DFT results

Calculations on La₂PbTiO₆ in R3̄ with MS0 yield a ΔH_f of -3.0 eV per atom.
Calculations on Ba₆ZrSe₈ in Fm3̄m with revTPSS (remark: doubtful: it includes the strain energy of another functional's geometry) yield a ΔH_f of -2.0 eV per atom.
Calculations on V₆AlZn in Pm3̄ with HSE06 (remark: doubtful: it includes the strain energy of another functional's geometry) yield a ΔH_f of 0.0 eV per atom.
Calculations on ordered BaHf₀.₅Ti₀.₅RhAs₂ in C222 with r²SCAN+SOC yield a ΔH_f of -1.1 eV per atom.
With PBEsol, we obtain for ordered Ta₁.₅Nb₀.₅MoC₃ in P3m1 a ΔH_f of -0.4 eV per atom.
Calculations on Li2MgSnSe4 in I-4 with r2SCAN yield a ΔH_f of -1.1 eV per atom.
Calculations on NdCuP2 in I-4m2 with r2SCAN yield a ΔH_f of -1.0 eV per atom.
Calculations on Ta₂RuRh in Fm3̄m with RPA@r²SCAN yield a ΔH_f of -0.3 eV per atom.
With PET-OMAD-S (machine-learned potential), we obtain for B₂PN in R3m a ΔH_f of -0.4 eV per atom.
Calculations on CsZnTlCl4 in I4mm with rMS-RPBEl yield a ΔH_f of -1.2 eV per atom.
With HSE06, we obtain for Co₂Al₃ in P3̄m1 a ΔH_f of -0.2 eV per atom.
With PET-OMat-S (machine-learned potential), we obtain for IrRh₃ in P6̄m2 a ΔH_f of 0.0 eV per atom.
Calculations on Ba₂AgPO₆ in I4/m with r²SCAN+rVV10 (remark: doubtful: it includes the strain energy of another functional's geometry) yield a ΔH_f of -2.1 eV per atom.
With HSE06, we obtain for Ta₃TiC₂Sn₂ in P3m1 (remark: doubtful: it includes the strain energy of another functional's geometry) a ΔH_f of -0.6 eV per atom.
Calculations on MgCa₂Pt₂ in Immm with r2SCAN yield a ΔH_f of -0.9 eV per atom.
Calculations on MgMoRu₂ in P4/mmm with rSCAN (remark: doubtful: it includes the strain energy of another functional's geometry) yield a ΔH_f of -0.1 eV per atom.